First-principles data

amorphous InGaZnO4 with 6.9 OH per nm², reaction O-Ti(NMe2)3* + H2O → O-Ti(NMe2)2(OH)* + HNMe2 (co-reactant's ligand exchange; following O-H* + Ti(NMe2)4 → O-Ti(NMe2)3* + HNMe2; the grafted Ti is bonded to two O of the surface), 1.16 nm² cell | HSE06-D3(BJ)//r²SCAN+rVV10 (remark: not checked against measurements; one patch of a glass that a learned potential made) | energy of adsorption before reaction, with negative values for bound states: -0.97 eV | E(separated products) − E(separated reactants): 0.04 eV | best-site reaction energy including product desorption, from separated reactants to separated products (best of the sites found): -0.56 eV | energy of the adsorbed products relative to the separated reactants, before desorption: -0.41 eV | E$_{des}$ (product): 0.45 eV
amorphous SiO$_2$ bearing 4.1 OH per nm², with adsorbed SiH$_2$I$_2$, 0.69 intact molecules per nm² | rev-vdW-DF2//r²SCAN+rVV10 (remark: the same calculation in r2SCAN+rVV10 missed its lab check; one small patch, and a learned potential made the glass; the surface is metastable, as it has a lower form) | adsorption energy (negative if bound): -0.68 eV
pristine Mo(110), F atom (bonded to 3 Mo of the surface) of the adsorbed product of the step WF5* → WF4* + F* (earlier: WF6 dissociates at its bond to F), 0.89 nm⁻² coverage | RPBE ΔSCF on r²SCAN+rVV10 geometries (remark: not checked against measurements; the product may have lower forms) | ΔBE(F 1s) vs. F bonded to W in WF$_6$(g) (adsorbate-free surface work function Φ added): -4.09 eV
SiF$_3$I(a) → SiF$_3$(a) + I(a) on the Si-terminated (110) face of Mo$_3$Si | optB88-vdW//rev-vdW-DF2 (remark: the same calculation in rev-vdW-DF2 missed its lab check) | activation energy (E$_a$) relative to the adsorbed reactant state: 0.18 eV | transition-state energy referenced to the vapour-phase reactant: -0.37 eV
the gas-phase dissociation Zr(OtBu)4⁺ → Zr(OtBu)3⁺ + OtBu | ωB97M-V//ωB97X-D3(BJ) (remark: not checked against measurements) | D(0 K): 2.09 eV
F interstitial in amorphous In-Zn-O (In:Zn = 1:5), fluoride site in the -1 state, F bound to 3 Zn (2.07, 2.10, 2.31 Å), E$_F$ at the CB edge, vs. ½F$_2$ | HSE06 (relaxed in HSE06) (remark: a learned potential made the glass; not checked against measurements; one site in one model) | energy of formation for charge state -1: -2.51 eV
cubic silicon (space group Fd$\bar{3}$m, No. 227), Si knock-on, E$_{PKA}$ = 20.6 eV, one run, T = 0 K, 144 atoms, CN = 4 (Si), initial velocity along [0.72 1 0.27], 24° off the PKA→bonded neighbor vector, impact parameter b = 1.0 Å to Si 2.1 Å ahead | r²SCAN molecular dynamics | ΔE$_{pot}$ at 37.39 fs (relative to the pristine crystal): 10.50 eV | ΔE$_{pot}$ at 54.74 fs (relative to the pristine crystal): 14.48 eV | ΔE$_{pot}$ at 85.55 fs (relative to the pristine crystal): 17.35 eV
interfacial O in the coincidence cell of Cu(111) on Ta-terminated trigonal Ta$_2$N(0001), 1 solute per 0.72 nm², 13:9 surface unit cell match, twist angle 13.9°, Ta$_2$N strain -1.2% and -1.2% | DFT (PBEsol) (remark: the same calculation in r2SCAN missed its lab check; an idealized interface, with no sites tried inside the Ta2N; the conductor would break within itself first) | ΔW$_{sep}$ per solute atom (Rice-Wang), solute on the Cu fracture surface, negative for embrittlement: 0.48 eV
In-Ga-Zn oxide (amorphous, 1:3:6 metal atomic ratio), O atom (bonded to 1 Ga and 2 Zn; 3.81 Å from the defect) at an O vacancy holding one H (charge +1; as H on metal; the missing O was bonded to 1 In, 1 Ga and 2 Zn; nearest metals Ga at 1.9 Å, Zn at 2.0 Å, Zn at 2.4 Å, In at 2.8 Å and Zn at 3.6 Å) | HSE06 on r²SCAN geometries (remark: such values missed their lab check; a learned potential made the glass) | ¹⁷O QCC (C_Q): 5.75 MHz
hydroxylated monoclinic HfO2(-111), with 2.3 terminal OH and 2.3 bridging OH per nm², surface Hf atom (bonded to 6 O, and to N of the adsorbate; 1.5 Å below the adsorbate-free surface's top heavy atom) beside intact adsorbed SiMe3(NMe2), coverage 0.76 per nm² | r²SCAN+rVV10 | minimum Hf–O bond length: 2.07 Å | longest Hf-O bond distance: 2.22 Å | Hf–N(ads) bond length: 2.52 Å
formation of [Ru(CH$_5$N)(H$_2$O)$_5$]³⁺ from [Ru(H$_2$O)$_6$]³⁺ and CH$_5$N in water with loss of H$_2$O, ligand, in any protonation state: methylamine | PBE0-D3(BJ)/SMD//B3LYP-D4 with 12 explicit outer waters (remark: the same calculation in ωB97M-V/SMD missed its lab check; the method's mean absolute error on like measurements is 2.2 log units) | log₁₀ K$_{bind}$ (25 °C): 11.3
In-Ga-Zn oxide (amorphous, 5:1:3 metal atomic ratio), In atom (neighbours O at 2.07, 2.17, 2.17, 2.17 and 2.29 Å; nearest metal Zn at 3.19 Å; 4.63 Å from the defect) at an O vacancy (charge +1; the missing O was bonded to 4 In; nearest metals In at 2.0 Å, In at 2.4 Å, In at 2.6 Å, In at 2.6 Å and Zn at 3.3 Å) | DFT (r2SCAN) (remark: a learned potential made the glass; it may ionize in a larger cell) | s-orbital spin population in the atom's PAW sphere: 0.005 electrons | p-electron spin moment of the atom within its PAW sphere: 0.002 electrons | d spin density integrated over the atom's PAW sphere: 0.001 electrons
unimolecular decomposition of the free HfF$_3$Cl cation to F + HfF$_2$Cl⁺ | ωB97M-V//ωB97X-D3(BJ) (remark: not checked against measurements) | D(0 K): 2.78 eV
trigonal Al$_3$Pd$_2$ (space group P$\bar{3}$m1, No. 164), palladium interstitial (Pd$_{\mathrm{i}}$) | DFT (r2SCAN) (remark: not checked against measurements; a lower path may exist) | migration volume ΔV$_m$ along [001]: 18.4 Å^3 | Vineyard attempt frequency along c: 2.0 THz | unstable-mode frequency (magnitude) at the saddle point for diffusion along [001]: 2.7 THz
one iridium atom on an unsupported 1H-WSe$_2$ monolayer with two neighbouring columns of selenium removed | rev-vdW-DF2 on r²SCAN+rVV10 geometries (remark: the same calculation in r2SCAN+rVV10 missed its lab check; the top is a crossing of two electronic states) | penetration transition-state energy vs. free atom: -6.13 eV | relative energy of the pass-through transition state (zero: adatom on pristine sheet): -3.31 eV
amorphous H$_{12}$Si$_{108}$ (a-Si:H, 10 at.% H), one HCl molecule, energetically preferred site in one glass model, centered 2.52 Å from the nearest atom of the unperturbed network, closest approach Cl–H at 2.56 Å, guest at rest | r²SCAN+rVV10 (remark: a learned potential made the glass; for the intact gas, which may also react with the glass) | ω$_{harm}$ of the guest (highest mode, fixed host): 2690 cm⁻¹ | 2nd highest harmonic frequency of the guest (host atoms fixed): 230 cm⁻¹ | 3rd highest harmonic frequency from the guest-only partial Hessian: 180 cm⁻¹ | rigid-host harmonic frequency ω of guest mode 4 (in descending order of frequency): 110 cm⁻¹ | rigid-host harmonic frequency ω of guest mode 5 (in descending order of frequency): 80 cm⁻¹ | rigid-host harmonic frequency ω of guest mode 6 (in descending order of frequency): 60 cm⁻¹
In-Ga-Zn oxide (amorphous, 2:1:1 metal atomic ratio), Zn atom (bonded to 4 O; 1.80 Å from the defect) at an O vacancy (charge +2; the missing O was bonded to 2 In and 2 Zn; nearest metals Zn at 1.8 Å, Zn at 2.1 Å, In at 2.3 Å, In at 2.7 Å and Ga at 3.3 Å) | DFT (r2SCAN) (remark: such values missed their lab check; a learned potential made the glass; includes a lasting rearrangement of the glass) | ⁶⁷Zn quadrupole coupling constant (C_Q): -28.5 MHz | asymmetry η$_Q$ of the quadrupole coupling tensor: 0.54
the reaction TaCl5(g) + 13/2 Si2Cl6(g) → TaSi2(s) + 11 SiCl4(g) | r²SCAN+rVV10//rev-vdW-DF2 (remark: this method missed its lab check, putting depositions too far uphill) | ΔE$_{el}$ for the reaction: -2.23 eV | Gibbs reaction energy at 200 °C, all gases at 1 bar each: -4.02 eV | Gibbs reaction energy at 300 °C, all gases at 1 bar each: -4.34 eV | Gibbs reaction energy at 400 °C, all gases at 1 bar each: -4.64 eV
reaction Ru(EtCp)(dmpd)* → Ru(EtCp)* + dmpd* on Ru(0001) precovered with 5.0 H per nm², 1.59 nm² cell, dmpd: 2,4-dimethylpentadienyl | RPBE//rev-vdW-DF2 (remark: the search may have missed a lower arrangement of the layer; DFT didn't follow the whole path; the reactant is unbound in this method, so this means little) | activation energy (E$_a$) relative to the adsorbed reactant state: 1.19 eV
β-Ga2O3 (space group C2/m), Re on Ga's site, on the 4i site with 6 O neighbours at a mean 2.00 Å | DD-RSH-CAM (remark: spin-orbit coupling matters here, and is left out; less sure for a partly filled d or f shell; the host's gap may be too wide) | triple donor level (+3/+2) above E$_v$: 1.73 eV | triple donor level (+3/+2) below E$_c$: 4.02 eV | double donor level (+2/+1) above E$_v$: 2.46 eV | double donor level (+2/+1) below E$_c$: 3.29 eV | donor level (+1/0) above E$_v$: 5.42 eV | donor level (+1/0) below E$_c$: 0.33 eV
encounter complex for gas-phase conversion of TiF$_4$ and Al(C$_2$H$_5$)$_3$ into Ti(C$_2$H$_5$)F$_3$ and Al(C$_2$H$_5$)$_2$F by ligand exchange, multiplicity: singlet | ωB97X-D3(BJ) | entropy minus the summed entropies of the isolated reactants, all at 1 bar and 298 K: -140.4 J/(mol K) | net Hirshfeld charge on the first reactant moiety: 0.15 e
a-Al$_2$O$_3$ (7.2 OH/nm²), reaction [CH3O3S]* + MoCl5 → Cl* + [CH3O3S]MoCl4 at a full inhibitor layer of methanesulfonic acid (bound by MeSO3H + OH* → CH3SO3* + H2O; 3.6 per nm²), 1.11 nm² supercell, gas pressure 10 Pa | transition-state theory on optB88-vdW//r²SCAN+rVV10 (remark: not checked against measurements; from a constrained structure, not a true saddle; in the adsorbed product the ligand only bridges to the surface; one patch of a glass that a learned potential made; the slab has a lower form; the true top may be higher; with estimated vibrations) | log10 of the reverse rate constant in s⁻¹ at 400 °C: 6.8
isolated neutral H–Cu atom pair, lowest-lying state found, measured from the free-atom dissociation limit | scalar-relativistic LDA (remark: not checked against measurements) | interatomic potential at 0.6 Å: 29.62 eV | interatomic potential at 0.7 Å: 15.48 eV | interatomic potential at 0.8 Å: 7.450 eV | interatomic potential at 0.9 Å: 2.691 eV | interatomic potential at 1 Å: -0.155 eV | interatomic potential at 1.1 Å: -1.826 eV
the intermediate in the aqueous cleavage of the Si-N bond of Si(NH2)3-N(CH3)2 (a cluster model of SiCN) by HF with H3O⁺, 3 further explicit waters, etchant at 1 mol/L, its parts already together, associative path; at this point: adduct | B3LYP-D4/C-PCM | distance between the central Si and the leaving N: 2.002 Å | interatomic distance between Si and F in the new bond: 1.643 Å | entering group–reaction centre–leaving group bond angle: 88 °
SiIN(CH$_3$)$_2$(a) → SiN(CH$_3$)$_2$(a) + I(a) on the Si-terminated (10$\bar{1}$2) face of NbSi$_2$ | rev-vdW-DF2 (remark: this method missed its lab check) | activation energy (E$_a$) relative to the adsorbed reactant state: 0.46 eV
polar orthorhombic (Pca21) Hf0.5Zr0.5O2 with Mg on 3.12% of the cation sites and compensating vacancies on 1.56% of the O sites, (111) film at +2% biaxial strain, one quasi-random Zr16Hf15MgO63 cell, lowest unconstrained path found for polarization reversal in 32 formula units | r²SCAN+rVV10 (remark: the saddle is unconfirmed) | transition-state cell volume normalized per cation site: 33.81 Å^3 | theoretical bandgap (at the transition state): 4.5 eV
C$_2$H$_2$/NiSi(111) with mixed Ni/Si termination | RPBE//rev-vdW-DF2 (remark: the same calculation in rev-vdW-DF2 missed its lab check on binding energies) | adsorption Gibbs free energy ΔG$_{ads}$(T, p) at T = 200 °C and p = 10 Pa, harmonic approximation: -0.93 eV | adsorption Gibbs free energy ΔG$_{ads}$(T, p) at T = 300 °C and p = 10 Pa, harmonic approximation: -0.67 eV | adsorption Gibbs free energy ΔG$_{ads}$(T, p) at T = 400 °C and p = 10 Pa, harmonic approximation: -0.40 eV
NH$_2$/Ir(211), 1.09 nm² surface supercell | optB88-vdW//rev-vdW-DF2 (remark: the surface itself rearranges; at best metastable in rev-vdW-DF2) | mean reaction energy per adsorbate for forming the adlayer from NH$_3$(g) and H$_2$(g), at 17.4 nm⁻²: 0.37 eV
Si$_2$H$_6$(a) → SiH$_3$SiH$_2$(a) + H(a) on the Si-terminated (110) face of Mo$_5$Si$_3$ | harmonic transition-state theory on rev-vdW-DF2 (remark: this method missed its lab check on barriers; it probably has a faster way to split; no saddle, as the path falls straight to the products; a reactant or product has no intact minimum) | lg(k$_{rev}$/s⁻¹) at 300 °C, site-normalised, unit coverages: 5.6
reaction Rh(EtCp)(cod)(g) + 39/2 H2(g) → Rh(s) + 15 CH4(g), cod: 1,5-cyclooctadiene | CCSD(T) with measured sublimation enthalpies | 298 K reaction enthalpy: -13.24 eV
amorphous Si$_3$N$_4$ with 4.3 NH$_2$ and 4.3 NH per 100 Å² of surface, reaction N-H* + HfCp(OMe)3 → N-Hf(OMe)3* + CpH (HfCp(OMe)3 = (cyclopentadienyl)trimethoxohafnium), 1.16 nm² supercell, gas pressure 10 Pa | transition-state theory on HSE06-D3(BJ)//r²SCAN+rVV10 (remark: r2SCAN+rVV10 missed its lab check on sticking probabilities; its edge-sharing tetrahedra may be unusually reactive; one patch of a glass that a learned potential made; the slab has a lower form; with estimated vibrations) | log10 of the net turnover frequency in s⁻¹ at 150 °C, neglecting competing reactions: -4.1 | log10 of the net turnover frequency in s⁻¹ at 250 °C, neglecting competing reactions: -4.4 | log10 of the net turnover frequency in s⁻¹ at 350 °C, neglecting competing reactions: -4.6 | log10 of the net turnover frequency in s⁻¹ at 450 °C, neglecting competing reactions: -4.7
organosilica glass (SiCOH) with Si:CH3 = 3:1 (model composition Si$_{30}$C$_{10}$O$_{55}$H$_{30}$), reaction Si-O + H2 → Si-H + H-O of one molecule with one Si-O bond, for one 1.62 Å Si–O bond chosen for its low-energy transition state, attacked Si coordinated by 4 O, leaving O by 2 Si, Si–O–Si angle 122° | PBE0-D3(BJ) on r²SCAN+rVV10 geometries (remark: the glass is a bond-switching model) | theoretical zone-centre energy gap of the cell prior to the molecule's arrival: 8.08 eV | theoretical E$_g$ (supercell, Γ, pre-reaction complex): 8.14 eV | theoretical E$_{LUMO}$ − E$_{HOMO}$ at Γ for the TS cell: 8.04 eV | theoretical cell bandgap at the Γ point after the reaction: 8.12 eV